First-principles data

| compound | symmetry | system | functional | remark | result | measured |
|---|---|---|---|---|---|---|
| B3P2S | R-3m | - | HSE06+D3 | - | volume per atom 12.0 Å³ per atom | - |
| RuSc2Si | Fm-3m, No. 225 | - | r2SCAN | - | net magnetic moment μ 0.00 μB per atom | - |
| Si3BC3N | R3m, No. 160 | - | PBEsol | - | E_form -0.36 eV per atom | - |
| Ba2KSiO4F | I4/mcm, No. 140 | - | r2SCAN | without LO-TO splitting | highest phonon wavenumber at q = 0 (without LO–TO splitting) 897 cm-1 | - |
| ZnBe7O8 | P-42m | - | r2SCAN | - | net magnetic moment μ 0.00 μB per atom | - |
| BeThSbN | P4/nmm, No. 129 | - | r2SCAN | - | mass density 7.91 g/cm3; energy of cohesion 5.35 eV per atom | - |
| LaScO3 (lanthanum scandate) | R3c, No. 161 | - | r2SCAN | - | mass density 5.77 g/cm3; energy above the lowest-energy combination of other phases 21 meV atom⁻¹; energy of cohesion 7.11 eV per atom | LaScO3 (perovskite, Pnma): density 5.786 g/cm³ (from unit-cell volume) |
| VTiO3 | R-3, No. 148 | - | r2SCAN | - | volume per atom 10.3 Å³ per atom | - |
| AlBe4Pd | F-43m, No. 216 | - | r2SCAN | - | bulk modulus B 151 GPa | - |
| SrScO(BO3) | Pnma | - | HSE06 | - | computed minimum direct band gap 5.93 eV; mass density 3.93 g/cm3; energy above the lowest-energy combination of other phases 24 meV atom⁻¹ | - |
| MoGeAs | Cm, No. 8 | - | HSE06 | - | computed minimum direct band gap 0.38 eV; mass density 8.16 g/cm3; energy above the lowest-energy combination of other phases 33 meV atom⁻¹ | - |
| In3Mg3Ge2 | P6_3/mcm, No. 193 | - | r²SCAN, for the best-conducting or the mean polarisation | - | energy of the first plasmon for the polarisation of highest conductivity or averaged over polarisations 12.51 eV | - |
| Y3GeS2(105) | Immm, No. 71 | - | r2SCAN | - | E_surf 0.85 J/m^2 | - |
| Tl2ZnHgLa2Ba2 | P-4m2, No. 115 | - | r2SCAN | - | net magnetic moment μ 0.00 μB per atom | - |
| Sn4SbTe7 | P-3m1, No. 164 | - | r²SCAN+rVV10 | - | charge-current spin polarization Pj (majority spin positive) 0.00 %; rms electron velocity at the Fermi level 4.27 10⁵ m/s; ħω_p (minimum over directions) 2.08 eV; resistivity–mean free path product 35.0 10⁻¹⁶ Ω m²; ρ0λ along the optimal transport axis 31.1 10⁻¹⁶ Ω m²; resistivity scaling figure of merit ρ0 × λ (worst axis) 46.8 10⁻¹⁶ Ω m² | - |
| LiPd2Be15 | P3m1 | (10-10) surface | r2SCAN | - | E_surf 2.12 J/m^2 | - |
| TlGeTe2 | Pbam, No. 55 | - | r²SCAN+rVV10 | - | E_form -0.16 eV per atom | - |
| MgCd3Sb2As6 | P1 | - | r²SCAN+rVV10 | - | net magnetic moment μ 0.00 μB per atom | - |
| La4BaSi3O13 | P6_3, No. 173 | temperature: 300, mass of: Ba, mass: 226.0 | Boltzmann equation in r²SCAN, with Ba's mass set to 226 | - | κl,avg (300 K, BTE, r2SCAN, mass of one element modified) 1.22 W m-1 K-1; maximum directional κL at 300 K from the r2SCAN phonon Boltzmann transport equation with one element's mass modified 1.27 W m-1 K-1; smallest principal component of the lattice thermal conductivity tensor at 300 K from the Boltzmann transport equation with r²SCAN and a modified mass for one element 1.12 W m-1 K-1; ratio of maximum to minimum directional lattice thermal conductivity at 300 K from the Boltzmann transport equation with r2SCAN and an altered atomic mass for one element 1.13; direction-averaged κL at 300 K without isotope scattering (r2SCAN phonon BTE, modified atomic mass for one element) 1.23 W m-1 K-1; mean phonon Γ/ω at 300 K (r2SCAN BTE, atomic mass of one species altered) 3.61 % | - |
| γ-magnesium orthogermanate | - | - | G0W0 with spin-orbit coupling | - | computed band gap 6.56 eV | Mg2GeO4 (spinel, Fd-3m): optical gap 5.1 eV (film, spectroscopic ellipsometry) |
| Nb3TiTe3I5 | R3m, No. 160 | - | r²SCAN+rVV10, harmonic | - | r2SCAN wavenumber of the lowest Γ-point optical phonon (negative when imaginary) 62 cm-1; r2SCAN maximum zone-center phonon frequency without the nonanalytic correction 272 cm-1; ω_min at cell-doubling q-points (r2SCAN, negative if imaginary) 36 cm-1; most negative vibrational frequency with the r2SCAN meta-GGA (0 if all frequencies are real) 0 cm-1; highest lattice vibrational frequency from the r2SCAN meta-GGA 273 cm-1; phonon DOS centroid (r2SCAN) 135 cm-1 | - |
| Zr4N3 | I4/mmm, No. 139 | - | anisotropic Eliashberg theory in r²SCAN | - | Tc (anisotropic Eliashberg, r2SCAN) 8.1 K | - |
| Be2Si2C3 | P4_2/nmc, No. 137 | - | G0W0@r²SCAN, with spin-orbit coupling where it matters, averaged at 300 K, over all directions | - | average hole effective mass (G0W0) 1.00 m0 | - |
| SnONH | R3m | (01-18) surface | r²SCAN+rVV10 | may be polar | E_surf 1.06 J/m^2 | - |
| AgPt5P(112) | P4/mmm, No. 123 | - | r²SCAN+rVV10 | - | work function φ 5.43 eV | - |
| VCuO3 | R-3c, No. 167 | - | r2SCAN | - | mass density 5.65 g/cm3; energy above the lowest-energy combination of other phases 120 meV atom⁻¹; energy of cohesion 5.21 eV per atom; density of states at the Fermi level 0.36 per eV per atom | - |
| MgNa3P | P4/nmm, No. 129 | - | r2SCAN | - | volume per atom 27.9 Å³ per atom | - |
| PbBrCl (lead bromochloride) | Pnma, No. 62 | - | r2SCAN | - | shear modulus 13 GPa; Young's modulus E 34 GPa | - |
| Rh2AlFe2LiO8 | P4_32_12, No. 96 | - | r²SCAN+U | - | net magnetic moment μ 0.00 μB per atom | - |
| Th4La3N7 | R3, No. 146 | - | r²SCAN, from the optical spectrum | - | ħω_p (Drude) 4.63 eV | - |
| CdTiK2Si2(001) | P-4m2, No. 115 | - | r2SCAN | - | E_surf 0.13 J/m^2 | - |
| Pb2MgWO6 (lead magnesium tungstate) | Pa-3, No. 205 | (201)-oriented surface | r2SCAN | - | E_surf 0.83 J/m^2 | - |